Within PBEsol, orthorhombic ZrRuSi (space group #62) (remark: doubtful: the average over energy may be far from the value at the Fermi level itself, and can even change the other way) is found to have a mean density of states in a window of roughly ±0.4 eV centred on E_F of 0.543 states/eV per atom.